Simulation summary

formula  space group  case  functional  remark  result
rutile GeO2  -  oxygen–germanium divacancy, charge -1, spin 1/2, about Cs symmetry, nucleus: O with 3 Ge at 1.87 to 1.92 Å, 2.65 Å from the atom with the most spin, mean of 2 alike  r2SCAN on HSE06 geometries  in a test radical the isotropic part was over 25% off the all-electron value  isotropic hyperfine parameter a for ¹⁷O -3.61 MHz; anisotropic part b of the ¹⁷O hyperfine interaction (A∥ = a_iso + 2b) -4.59 MHz
alpha-Al2O3  -  P incorporated on the O sublattice, charge 0, spin 1/2, about C2 symmetry, nucleus: O with 4 Al at 1.85 to 1.95 Å, 2.95 Å from the atom with the most spin, mean of 2 alike  r2SCAN on HSE06 geometries  in a test radical the isotropic part was over 25% off the all-electron value  isotropic hyperfine parameter a for ¹⁷O -8.37 MHz; anisotropic part b of the ¹⁷O hyperfine interaction (A∥ = a_iso + 2b) -2.57 MHz
α-quartz SiO2  -  Cu interstitial, charge 0, spin 1/2, about C2 symmetry, nucleus: O with 2 Si at 1.61 to 1.62 Å, 3.01 Å from the atom with the most spin, mean of 2 alike  HSE  this charge is never the stable one  isotropic hyperfine parameter a for ¹⁷O -6.26 MHz; anisotropic part b of the ¹⁷O hyperfine interaction (A∥ = a_iso + 2b) -0.45 MHz; eQV_zz/h at the ¹⁷O nucleus -5.34 MHz; quadrupolar asymmetry parameter ηQ 0.35; atomic spin population (Voronoi partitioning) 0.006 electrons; site-projected net spin of s character (PAW sphere) 0.001 electrons
monoclinic HfO2  P2_1/c  Co incorporated on the Hf sublattice, charge 0, spin 5/2, about C1 symmetry, nucleus: O with 3 Hf at 2.13 to 2.25 Å and 1 Co at 2.14 Å, 2.14 Å from the atom with the most spin  DD-PBE0 on HSE06 geometries  a lower, rearranged state exists  isotropic hyperfine parameter a for ¹⁷O -8.48 MHz; anisotropic part b of the ¹⁷O hyperfine interaction (A∥ = a_iso + 2b) -2.53 MHz; eQV_zz/h at the ¹⁷O nucleus -1.46 MHz; atomic spin population (Voronoi partitioning) 0.078 electrons
HfZrO4  Pc  F on O's site next to interstitial H, polar orthorhombic phase, Hf and Zr in alternate (001) planes, charge -1, spin 1/2, on the O site with 1 Hf and 2 Zr at a mean 2.11 Å, about C1 symmetry, nucleus: O with 2 Zr at 2.06 to 2.17 Å and 1 Hf at 2.11 Å, 3.71 Å from the atom with the most spin  r2SCAN on HSE06 geometries  this charge is never the stable one; in a test radical the isotropic part was over 25% off the all-electron value  isotropic hyperfine parameter a for ¹⁷O -5.30 MHz; anisotropic part b of the ¹⁷O hyperfine interaction (A∥ = a_iso + 2b) -3.37 MHz
B4 ZnO  -  Au incorporated on the Zn sublattice, charge 0, spin 1/2, about Cs symmetry, nucleus: O with 3 Zn at 1.97 to 1.98 Å and 1 Au at 2.25 Å, 2.25 Å from the atom with the most spin  r2SCAN on HSE06 geometries  in a test radical the isotropic part was over 25% off the all-electron value  isotropic hyperfine parameter a for ¹⁷O -81.4 MHz; anisotropic part b of the ¹⁷O hyperfine interaction (A∥ = a_iso + 2b) -35.4 MHz
bixbyite In2O3  Ia-3  Mg on In's site next to a vacancy of O, charge +2, spin 1/2, on the In site with 6 O at a mean 2.19 Å, about C1 symmetry, nucleus: O with 1 Mg at 2.03 Å and 3 In at 2.19 to 2.36 Å, 2.44 Å from the atom with the most spin  r2SCAN on HSE06 geometries  in a test radical the isotropic part was over 25% off the all-electron value  isotropic hyperfine parameter a for ¹⁷O -56.7 MHz; anisotropic part b of the ¹⁷O hyperfine interaction (A∥ = a_iso + 2b) -50.9 MHz
rutile SnO2  P42/mnm  Al on Sn's site next to a vacancy of O, charge +2, spin 1/2, about Cs symmetry, nucleus: O with 1 Al at 2.03 Å and 2 Sn at 2.24 to 2.26 Å, with the most spin  PBEsol on HSE06 geometries  -  isotropic hyperfine parameter a for ¹⁷O -20.5 MHz; anisotropic part b of the ¹⁷O hyperfine interaction (A∥ = a_iso + 2b) -72.6 MHz; eQV_zz/h at the ¹⁷O nucleus -3.95 MHz; atomic spin population (Voronoi partitioning) 0.503 electrons